## Cu$_{2}$VTe$_{2}$S$_{2}$ in No. 35
r2SCAN+D3(BJ) results
Te–neighbour distance averaged over the 3 closest atoms: 2.560 Å

## NaBaAgSnTeS3 in P1
DFT (r2SCAN) results
Te–neighbour distance averaged over the 3 closest atoms: 2.877 Å

## HfZrTiTe5S in P1
r2SCAN+D3(BJ) results
Te–neighbour distance averaged over the 3 closest atoms: 2.854 Å

## In$_{6}$Te$_{5}$S in No. 8
r2SCAN+D3(BJ) results
Te–neighbour distance averaged over the 3 closest atoms: 2.842 Å
S–neighbour distance averaged over the 3 closest atoms: 2.560 Å

## ordered NbTe$_{1.25}$S$_{0.75}$ in No. 8
r2SCAN+D3(BJ) results
Te–neighbour distance averaged over the 3 closest atoms: 2.802 Å
S–neighbour distance averaged over the 3 closest atoms: 2.468 Å

## K$_{2}$ScSbTeS$_{3}$ in No. 6
DFT (r2SCAN) results
Te–neighbour distance averaged over the 3 closest atoms: 2.951 Å
S–neighbour distance averaged over the 3 closest atoms: 2.733 Å

## SnGe2SeTeS in Cm
DFT (PBEsol) results
Te–neighbour distance averaged over the 3 closest atoms: 2.836 Å
S–neighbour distance averaged over the 3 closest atoms: 2.549 Å